DFT results

formula, space group, functional, result
CsCdP, P4/nmm, hybrid DFT (HSE06), calculated smallest direct gap 0.997 eV
Ca2Br3F, Pn-3m, hybrid DFT (HSE06), calculated band gap 5.36 eV
Al₃BP₃As, "Pmm2, no. 25", PET-OMat-S (machine-learned potential), formation energy -0.35 eV/atom
MgAg₂Cu, "I4/mmm, no. 139", EAM (force field), lowest optical phonon at the zone centre (negative if imaginary) 109.6 cm⁻¹